Computed values

InCuSeS(011) slab [I212121], outermost layer Cu, subsurface S, from the bulk band edges
functional: HSE
ionization potential: 5.77 eV

MgAgAs-type PtTiGe(111) slab, outermost layer Ge, subsurface Pt, from the bulk band edges
functional: r²SCAN
ionization potential: 5.11 eV

CaCu2F8 [I422], (101) surface, ending in F over F, from the bulk band edges
functional: HSE
ionization potential: 11.58 eV

BaPr2MnS5 (barium praseodymium manganese sulfide) [I4/mcm], (001) face, outermost layer a half-occupied layer of S, subsurface BaMn, from the bulk band edges
functional: r²SCAN
remark: 4f levels left out
ionization potential: 6.03 eV

Ba2ZnWO6 (barium zinc tungsten oxide) [Fm-3m], (110) face, outermost layer 2 O, subsurface Ba2ZnWO2, from the bulk band edges
functional: HSE
ionization potential: 7.09 eV

CaAl4O7 (calcium aluminum oxide) [C2/c], (110) face, outermost layer a half-occupied layer of O, subsurface Al and CaO2, from the bulk band edges
functional: r²SCAN
ionization potential: 6.71 eV

MnAg2TeO6(0001) slab [R3], outermost layer Ag, subsurface 3 O and Mn, from the bulk band edges
functional: r²SCAN+U
ionization potential: 5.19 eV

Gd3ONSe2 [C2/m], (100) surface, ending in Se over Gd, from the bulk band edges
functional: HSE
ionization potential: 6.90 eV

Ba4B2ON4(100) slab [Cmce], outermost layer Ba, subsurface BN2, from the bulk band edges
functional: r²SCAN
ionization potential: 3.06 eV

Ag2InAlTe4 (silver indium aluminum telluride) [I-4], (101) face, outermost layer Ag, subsurface Te, from the bulk band edges
functional: r²SCAN+rVV10
ionization potential: 5.24 eV

BiTaO4 (bismuth tantalum oxide) [Pnc2], (010) face, outermost layer O, subsurface O and BiTa, from the bulk band edges
functional: r²SCAN
ionization potential: 6.88 eV

Al2Ag2Te3S(11-1) slab [C2], outermost layer AgAlTe, subsurface S, from the bulk band edges
functional: HSE
ionization potential: 5.77 eV

Ba2CoUO6 (barium cobalt uranium oxide) [Fm-3m], (110) face, outermost layer a half-occupied layer of O, subsurface Ba2CoUO2, from the bulk band edges
functional: r²SCAN+U
ionization potential: 5.55 eV

VZnP2O7(110) slab [P21/c], outermost layer O, subsurface O and ZnVO5, from the bulk band edges
functional: HSE
ionization potential: 5.20 eV

CuSb2F12(001) slab [P-1], outermost layer F, subsurface F and SbF, from the bulk band edges
functional: r²SCAN+rVV10
ionization potential: 9.37 eV

alpha-NaNH2 [Fddd], (101) surface, ending in H over Na, from the bulk band edges
functional: HSE
ionization potential: 4.88 eV

BaPdTe (barium palladium telluride) [P63/mmc], (10-11) face, outermost layer a half-occupied layer of Ba, subsurface Pd, from the bulk band edges
functional: r²SCAN+rVV10
ionization potential: 2.30 eV

MgGa2S4 (magnesium gallium sulfide) [C2/c], (010) face, outermost layer MgS2, subsurface Ga2S2, from the bulk band edges
functional: r²SCAN
ionization potential: 6.16 eV

beta-GaLiO2(110) slab, outermost layer LiO, subsurface Li, from the bulk band edges
functional: HSE
ionization potential: 8.02 eV

Cu2FeSnSe4 (copper iron tin selenide) [I-42m], (101) face, outermost layer Se, subsurface Cu, from the bulk band edges
functional: HSE
ionization potential: 6.13 eV

Ba5P4 (barium phosphide) [Pnma], (010) face, outermost layer P, subsurface 2 Ba, from the bulk band edges
functional: HSE
ionization potential: 4.36 eV

RbYSeO3Cl2(010) slab [P-1], outermost layer O, subsurface Cl, from the bulk band edges
functional: r²SCAN
ionization potential: 7.18 eV

ilmenite-type MnNiO3(01-12) slab, outermost layer O, subsurface O and Ni, from the bulk band edges
functional: HSE
ionization potential: 7.29 eV

CrTa2O6 [P42/mnm], (001) surface, ending in half a plane of CrO2 over TaO2, from the bulk band edges
functional: HSE
ionization potential: 4.94 eV